DFT results

* FNaNiO$_{4}$S (space group C2/c): r2SCAN+rVV10 (remark: not the ground state) maximum site-projected spin moment 1.731 Bohr magnetons
* La6NO5 (space group C2/m), neutral O vacancy (site 1 of 3), 36-atom cell, from the pure elements: PBEsol ΔE$_{f}$ 6.67 eV
* Cu$_{5}$HfSc$_{4}$ (space group P4/mmm): PBEsol (remark: without LO-TO splitting) highest phonon wavenumber at q = 0 (without LO–TO splitting) 242 cm⁻¹
* CoGaMo$_{4}$S$_{3}$Se$_{5}$ (space group Cm): r2SCAN crystallographic density D$_{x}$ 6.179 g/cc, mean nearest-neighbor separation 2.294 Å, a-axis lattice constant 12.48 Å, cell length b 7.213 Å, lattice constant c 7.416 Å, β (conventional cell) 126.1 deg
* CaSb(10$\bar{1}$0) surface (space group P6$_{3}$/mmc), 16.4 Å film: r2SCAN (remark: doubtful: the cells may differ in a second way, such as a distortion that only some of them made, so their differences needn't come from the stated change) surface energy σ 0.45 J/m2
* Fe$_{5}$Si(10$\bar{1}$0) surface (space group P$\bar{3}$m1), 6.8 Å film: PBEsol mean nearest-neighbor separation 2.328 Å, film thickness t from the outermost nuclear positions 5.489 Å, separation of the closest pair of atoms 2.287 Å
* GaIn$_{6}$P$_{6}$Sn (space group R3), far pair: HSE06 calculated max. energy gap near E$_{F}$ 1.023 eV, calculated energy of the lowest unoccupied state relative to the highest occupied state 0.000 eV
* Ag3TeS3 (space group P21/m), neutral Te-on-Ag antisite (5-fold site), 28-atom cell: PBEsol average DOS within approximately ±0.4 eV of the Fermi level 0.349 states/eV per atom
* MnSiTa$_{4}$(101) surface (space group P4/mcc), 7.8 Å film: PBEsol surface energy σ 2.81 J/m2
* AgAuCaS$_{4}$Si (space group C2): PET-OMAD-S (machine-learned potential) (remark: doubtful: it relaxed to a cell whose proportions differ from the given one's by over 8%) cell volume per atom 21.1 Å3/atom
* Sn2SiN4 (space group Imma): SOGGA m$_{e}$* 0.17 m0
* In2SiS3 (space group P-1): r2SCAN+rVV10 hole conductivity effective mass (directional harmonic mean) 0.556 m0
* LiMnO$_{4}$P (space group Cmcm), substitutional Cu on the Mn site, 1 in 4: BEEF-vdW (remark: not the ground state; doubtful: it includes the strain energy of another functional's geometry) energy of substitution 2.45 eV
* BaBi$_{2}$Sn(110) surface (space group Cmcm), 9.0 Å film: r2SCAN mean nearest-neighbor separation 3.224 Å, film thickness t from the outermost nuclear positions 8.029 Å, separation of the closest pair of atoms 3.084 Å
* AlAs$_{4}$In$_{3}$ (space group Cm): LDA calculated energy of the lowest unoccupied state relative to the highest occupied state 0.000 eV
* Cu$_{2}$Pt$_{3}$(10$\bar{1}$0) surface (space group P$\bar{3}$m1), 7.0 Å film: BEEF-vdW calculated energy gap 0.00 eV
* L10 CoPt (space group P4/mmm), Au substituting for Co, 1 in 16: WC average DOS within approximately ±0.4 eV of the Fermi level 1.186 states/eV per atom, spin polarization around the Fermi energy -58.33 %, net magnetic moment of the simulation cell (spin only) 34.86 Bohr magnetons, maximum site-projected spin moment 1.973 Bohr magnetons
* AlBa$_{4}$H$_{4}$In$_{3}$Sn$_{4}$ (space group P3m1): MACE-MPA-0 (machine-learned potential) bulk modulus B 35 GPa
* NTaV$_{2}$(010) surface (space group C2/m), 6.5 Å film: r2SCAN average DOS within approximately ±0.2 eV of the Fermi level 0.716 states/eV per atom
* Ag$_{8}$Ca$_{3}$Ga (space group Cm), neutral Ag vacancy (site 2 of 4), 36-atom cell: r2SCAN average DOS within approximately ±0.4 eV of the Fermi level 0.395 states/eV per atom
* Hf$_{2}$IrPd, slab cut parallel to the (001) plane, about 9 Å thick (on the ordered crystal's own axes), with Co for the outermost Ir: HSE06 average DOS within approximately ±0.2 eV of the Fermi level 0.571 states/eV per atom
* TlCl (space group Fm-3m), (001) surface, 12.7 Å film: LAK VBM depth below vacuum 5.90 eV
* wolframite-type MgMoO4 (space group P2/c): r2SCAN (remark: doubtful) hole conductivity effective mass (directional harmonic mean) 2.895 m0
* BaLaNi2As2 (space group P-3m1), (11-20) surface, 4.1 Å film: HSE06 workfunction 3.40 eV
* Co2Al2Ge (space group P-3m1), neutral Ge-on-Al antisite, 30-atom cell: r2SCAN average DOS within approximately ±0.4 eV of the Fermi level 0.549 states/eV per atom
* Cu$_{2}$MgY$_{2}$ (space group P4/mbm): HSE06 (remark: doubtful: it includes the strain energy of another functional's geometry) ΔE$_{f}$ -0.24 eV/atom
* LiNbO3-type O$_{3}$SnZn, substitutional Au on the Sn site, 1 in 8: HSE06 net magnetic moment of the simulation cell (spin only) 1 Bohr magnetons, maximum site-projected spin moment 0.507 Bohr magnetons
* hexagonal B$_{2}$Hf, substitutional Cd on the Hf site, 1 in 8: PBEsol average DOS within approximately ±0.4 eV of the Fermi level 0.128 states/eV per atom
* InPd$_{6}$Sb (space group P4/mmm), neutral Pd vacancy (site 2 of 2), 32-atom cell: r2SCAN+SOC average DOS within approximately ±0.4 eV of the Fermi level 0.400 states/eV per atom
* Hg$_{2}$Mg$_{2}$S$_{3}$Te (space group P4mm): r2SCAN-L average DOS within approximately ±0.4 eV of the Fermi level 0.159 states/eV per atom
* Bi$_{2}$O$_{6}$Ru (space group C2/m), substitutional Se on the Bi site (8-fold site), 1 in 8: r2SCAN+rVV10 energy of substitution 2.39 eV
* AgHgRbSe$_{2}$ (space group C2/m): SevenNet-0 (machine-learned potential) (remark: doubtful: it relaxed to a cell whose proportions differ from the given one's by over 8%) ΔE$_{f}$ -0.53 eV/atom